Calculated properties

Crystal & Case & Theory & Remark & Result \\
\hline
OH-terminated a-InGaZnO$_4$, reconstructed, with 6.9 F/nm² substituted for OH & recoil ejection of GaF from the surface, kick along the outward normal to the group GaF as a whole with ligands that it shared with its neighbours, which has 3 Ga-O, 1 Ga-F and 1 F-In bonds to the surface and whose Ga lies 1.70 Å below the highest atom, 1.16 nm² cell at 0 K & r2SCAN meta-GGA & not checked against measurements; a learned potential made the glass & frozen-atom removal energy (to take neutral GaF far away with every atom frozen) 9.38 eV \\
amorphous Al$_2$O$_3$ with surface OH, after rearrangement & recoil ejection of OH from the surface, kick along the outward normal to the group OH as a whole, which has 1 O-Al bond to the surface and whose O lies 0.41 Å below the highest atom, 1.11 nm² cell at 0 K & RPBE on r2SCAN geometries & not checked against measurements; a learned potential made the glass & frozen-atom removal energy (to take neutral OH far away with every atom frozen) 5.76 eV \\
fully H-passivated, Si-terminated 4H-SiC(0001), one H per top Si & recoil ejection of SiH from the surface, kick 50° from the outward normal at a random open azimuth to the group SiH as a whole, which has 3 Si-C bonds to the surface and whose Si lies 1.49 Å below the highest atom, 0.98 nm² cell at 0 K & RPBE on r2SCAN geometries & not checked against measurements & frozen-atom removal energy (to take neutral SiH far away with every atom frozen) 9.41 eV \\
initially bare cubic TaN(100), then modified (added Cl: 1.3 per nm²) & recoil ejection of Cl from the surface, kick along the outward normal to the Cl atom, which has 1 Cl-Ta bond to the surface and is outermost, 0.77 nm² cell at 0 K & RPBE on r2SCAN geometries & not checked against measurements & frozen-atom removal energy (to take neutral Cl far away with every atom frozen) 4.26 eV \\
monolayer of MoS2, then modified (S replaced by 2 O: 2.9 per nm²) & recoil ejection of S from the surface, kick along the outward normal to the S atom, which has 4 S-Mo bonds to the surface and lies 2.17 Å below the highest atom, 1.40 nm² cell at 0 K & PBEsol on r2SCAN geometries & not checked against measurements & frozen-atom removal energy (to take neutral S far away with every atom frozen) 6.38 eV \\
clean AlN(10$\bar{1}$0) & recoil ejection of Al from the surface, kick 50° from the outward normal at a random open azimuth to the Al atom, which has 3 Al-N bonds to the surface and lies 0.21 Å below the highest atom, 0.93 nm² cell at 0 K & r2SCAN+rVV10 on r2SCAN geometries & not checked against measurements & frozen-atom removal energy (to take neutral Al far away with every atom frozen) 11.90 eV \\
clean Mo(110) + 1.2 Br/nm² & recoil ejection of Br from the surface, kick along the outward normal to the Br atom, which has 3 Br-Mo bonds to the surface and is outermost, 0.84 nm² cell at 0 K & r2SCAN meta-GGA & this method missed its lab check on differences between elements' cohesive energies & frozen-atom removal energy (to take neutral Br far away with every atom frozen) 4.12 eV \\
reconstructed bare monoclinic HfO$_2$(001) with O then replaced by S at 2.8 per nm² & recoil ejection of Hf from the surface, kick along the outward normal to the Hf atom, which has 4 Hf-O and 2 Hf-S bonds to the surface and lies 1.16 Å below the highest atom, 1.06 nm² cell at 0 K & RPBE on r2SCAN geometries & not checked against measurements & frozen-atom removal energy (to take neutral Hf far away with every atom frozen) 19.86 eV \\
bare Co(0001) & recoil ejection of Co from the surface, kick along the outward normal to the Co atom, which has 9 Co-Co bonds to the surface and is outermost, 0.63 nm² cell at 0 K & RPBE on r2SCAN geometries & the same calculation in r2SCAN missed its lab check on differences between elements' cohesive energies & frozen-atom removal energy (to take neutral Co far away with every atom frozen) 5.46 eV \\
reconstructed β-Ga$_2$O$_3$(010) surface, free of adsorbates & recoil ejection of O from the surface, kick 50° from the outward normal at a random open azimuth to the O atom, which has 2 O-Ga bonds to the surface and is outermost, 1.37 nm² cell at 0 K & r2SCAN meta-GGA & not checked against measurements & frozen-atom removal energy (to take neutral O far away with every atom frozen) 6.33 eV \\
fluorinated monoclinic ZrO2(001), with 7.5 bridging F per nm² & recoil ejection of ZrF2 from the surface, kick along the outward normal to the group ZrF2 as a whole with ligands that it shared with its neighbours, which has 4 Zr-O and 2 F-Zr bonds to the surface and whose Zr lies 1.14 Å below the highest atom, 1.07 nm² cell at 0 K & r2SCAN+rVV10 on r2SCAN geometries & not checked against measurements & frozen-atom removal energy (to take neutral ZrF2 far away with every atom frozen) 17.35 eV \\
clean TiN(100) after replacing N with 2 O at 8.4 nm⁻² & recoil ejection of Ti from the surface, kick along the outward normal to the Ti atom, which has 4 Ti-O bonds to the surface and lies 0.61 Å below the highest atom, 0.71 nm² cell at 0 K & r2SCAN meta-GGA & not checked against measurements; the free atom's calculated spin isn't the real one's & frozen-atom removal energy (to take neutral Ti far away with every atom frozen) 15.10 eV \\
(0001)-oriented graphite & recoil ejection of C from the surface, kick along the outward normal to the C atom, which has 3 C-C bonds to the surface and is outermost, 1.30 nm² cell at 0 K & r2SCAN meta-GGA & this method missed its lab check on differences between elements' cohesive energies & frozen-atom removal energy (to take neutral C far away with every atom frozen) 16.14 eV \\
initially bare α-quartz SiO2(0001), closed by siloxane bridges, then modified (added HCl: 0.7 per nm²) & recoil ejection of Cl from the surface, kick along the outward normal to the Cl atom, which has 1 Cl-Si bond to the surface and is outermost, 1.44 nm² cell at 0 K & r2SCAN+rVV10 on r2SCAN geometries & not checked against measurements & frozen-atom removal energy (to take neutral Cl far away with every atom frozen) 5.09 eV \\
initially bare Cu(110), then modified (added Cl: 16.7 per nm²) & recoil ejection of Cu from the surface, kick along the outward normal to the Cu atom, which has 2 Cu-Cu and 4 Cu-Cl bonds to the surface and lies 1.65 Å below the highest atom, 0.72 nm² cell at 0 K & r2SCAN meta-GGA & this method missed its lab check on differences between elements' cohesive energies & frozen-atom removal energy (to take neutral Cu far away with every atom frozen) 4.37 eV \\
dimerized Si(100) (2×1) with a single Cl chemisorbed on every dimer atom & recoil ejection of Si from the surface, kick along the outward normal to the Si atom, which has 4 Si-Si bonds to the surface and lies 3.15 Å below the highest atom, 1.18 nm² cell at 0 K & HSE06 on r2SCAN geometries & the same calculation in r2SCAN missed its lab check on differences between elements' cohesive energies & frozen-atom removal energy (to take neutral Si far away with every atom frozen) 9.05 eV \\
clean Al(111) + 7.3 Br/nm² & recoil ejection of AlBr2 from the surface, kick along the outward normal to the group AlBr2 as a whole, which has 2 Al-Br bonds to the surface and whose Al lies 1.27 Å below the highest atom, 0.83 nm² cell at 0 K & r2SCAN+rVV10 on r2SCAN geometries & the same calculation in r2SCAN missed its lab check on differences between elements' cohesive energies & frozen-atom removal energy (to take neutral AlBr2 far away with every atom frozen) 3.39 eV \\
clean GaN(10$\bar{1}$0) & recoil ejection of N from the surface, kick along the outward normal to the N atom, which has 4 N-Ga bonds to the surface and lies 0.91 Å below the highest atom, 0.99 nm² cell at 0 K & RPBE on r2SCAN geometries & not checked against measurements & frozen-atom removal energy (to take neutral N far away with every atom frozen) 7.48 eV \\